Calculated properties

m-HfO2, In incorporated on the Hf sublattice paired with Sn incorporated on the Hf sublattice, charge 0, spin 1/2, about C1 symmetry, nucleus: Hf with 7 O at 2.04 to 2.22 Å, 2.22 Å from the atom with the most spin; DD-PBE0 on HSE06 geometries (remark: a lower, rearranged state exists; the isotropic part lacks core polarization); ¹⁷⁷Hf isotropic hyperfine parameter a_iso: -14.8 MHz; ¹⁷⁷Hf anisotropic hyperfine parameter b (A∥ = a + 2b): -0.69 MHz